Crystal  Symmetry  Case  Method  Result  lab value
chalcostibite copper antimony disulphide  -  -  r²SCANh  calculated band gap 1.6 eV  band gap 1.5 eV (approximate)
TiAg3CsS4  P-43m, No. 215  -  r²SCAN+rVV10  net moment 0.0 μB/atom  -
USbAs  I4/mmm  -  r²SCAN+rVV10  largest atomic moment 2.11 μB; magnetisation 0.00 T; size of the spin polarisation at Fermi level 0.0 %; lead of parallel spins over the best other order -39.7 meV per magnetic atom  -
Ga2BaGe2O8  P2_1/c, No. 14  -  r²SCAN+rVV10  bulk modulus 47 GPa  -
TiLuCsO4  P4/nmm, No. 129  -  HSE06  energy of formation -3.0 eV/atom  -
Sr3V2O8  R-3m  -  r²SCANh  energy of formation -3.1 eV/atom  -
IrNiNb  Imm2, No. 44  -  r2SCAN  energy of formation -0.4 eV/atom  -
PtPdBr4  P-4n2, No. 118  NM calculation  r²SCAN+rVV10  calculated least direct gap 0.77 eV  -